Calculated properties

monoclinic TaSbO₅ (space group C2/c, #15) by r2SCAN+rVV10 -> density 7.51 g/cm³, energy above competing phases 19 meV/atom, cohesive energy 5.94 eV/atom